{"compound": "chalcopyrite CdGeAs2", "system": "substitutional Li on the Ge site, doped with 25% lithium", "method": "DFT-PBEsol", "calculated electronic gap between occupied and empty levels [eV]": 0.000}